## monoclinic ordered Sn0.25Ge0.75Se0.5Te0.5 (space group No. 8)
hybrid DFT (HSE06) results
calculated band gap Eg: 0.60 eV

## trigonal Ca3STe2 (space group No. 164), on the lattice of Sr3STe2
DFT (r2SCAN) results
calculated band gap Eg: 2.20 eV

## rhombohedral strontium hexafluorogermanate (space group No. 148)
DFT-PBEsol results
calculated band gap Eg: 6.32 eV

## orthorhombic KBa2SbO5 (space group No. 71)
DFT (LDA) results
calculated band gap Eg: 2.79 eV

## ZnS (space group P3m1), +0.8% biaxial strain in the (0001) plane
HISS results
calculated band gap Eg: 3.90 eV
measured: unstrained ZnS (sphalerite, F-43m): band gap 3.7 eV (0 K)

## monoclinic TiZr5 (space group No. 12)
HISS results
remark: doubtful: it relaxed to a cell whose proportions differ from the given one's by over 8%
calculated band gap Eg: 0.00 eV

## orthorhombic lanthanum tantalate (space group No. 36), +3% biaxial strain in the (100) plane, other dimensions held
DD-RSH-CAM results
calculated band gap Eg: 6.23 eV

## hexagonal YPdP (space group No. 194), +3% biaxial strain in the (0001) plane
OFR2 results
calculated band gap Eg: 0.00 eV

## cubic TiNi3 (space group No. 221), on the lattice of TiIr3
DFT (LDA) results
calculated band gap Eg: 0.00 eV

## monoclinic Mg3NCl2I (space group No. 6)
TASK results
calculated band gap Eg: 4.27 eV

## HgGaCl (space group P3m1)
HSE12 results
calculated band gap Eg: 1.32 eV

## tetragonal ScAgF4 (space group No. 123)
MS-PBEl results
calculated band gap Eg: 2.91 eV